* SnPbSe2 (R-3m), -2.4% biaxial strain in the (10-10) plane: GGA-PBEsol atomic volume 26.7 Å³/atom
* HgMnTe2 (Cm): GGA-PBE (remark: doubtful: the gap is so narrow that the bands may be inverted) electron effective mass 0.05 mₑ
* Hg4Te3Se (P-43m): Stillinger-Weber (force field) atomic volume 32.2 Å³/atom
* ordered InP0.25As0.75 (Pmm2), (001) plane strained biaxially by -2.4%: PET-MAD-S 1.6 (machine-learned potential) atomic volume 27.1 Å³/atom
* O3PbPt2 (Cmmm): GGA-PBEsol mean density of states in a window of roughly ±0.2 eV centred on EF 0.476 states/eV per atom
* Cd3MgO6Zn2 (P3m1), strained +1.12% in shear between [11-20] and [1-100]: GGA-PBE mean distance to the closest neighbouring atom 2.061 Å, minimum distance from Cd to its nearest neighbors 2.183 Å, longest Cd–neighbour distance in the first coordination sphere 2.240 Å
* zinc blende CGe (F-43m), (110) plane strained biaxially by -0.75%: GW (G₀W₀@PBEsol) calculated minimum direct band gap 4.463 eV
* WVS4 (P-6m2), -3% biaxial strain in the (0001) plane: LDA (VWN) net spin moment 0.00 μB per atom
* TiSi2O6 (C2), at 2.5 GPa: SevenNet-0 (machine-learned potential) atomic volume 14.3 Å³/atom
* ordered Ge0.3Si0.7 (Imm2), 4 GPa: Tersoff (force field) atomic volume 19.9 Å³/atom
* ZrCrN2 (P4/mmm): MACE-MPA-0 (machine-learned potential) modulus of rigidity (Hill average) 100.8 GPa, polycrystalline Young's modulus (Hill) 261.9 GPa, C11 372.1 GPa, C12 170.7 GPa, C13 115.1 GPa, C33 413.4 GPa
* RuNiSi2 (P4/mmm): PET-OMat-S (machine-learned potential) atomic volume 12.0 Å³/atom
* Al5InP6 (Cm): PET-OMAD-S (machine-learned potential) modulus of rigidity (Hill average) 38.94 GPa, polycrystalline Young's modulus (Hill) 100.4 GPa
* Sr6SiGeO2 (Pmma), Pmma order with 33% unlike pairs: GGA-PBE mass per unit volume 4.170 g/cc, mean distance to the closest neighbouring atom 2.688 Å, cell length a 7.161 Å, unit-cell edge length b 10.17 Å, c 7.201 Å
* Cl2Mn, two-dimensional crystal: GGA-PBEsol (remark: not the ground state) mean distance to the closest neighbouring atom 2.515 Å, height difference Δz between the highest and lowest atoms 2.769 Å, cell length a 3.637 Å, mean distance between the manganese site and the 6 closest atoms 2.515 Å
* L11 NiCu (R-3m): WC mean carrier speed at the Fermi energy 3.526 10⁵ m/s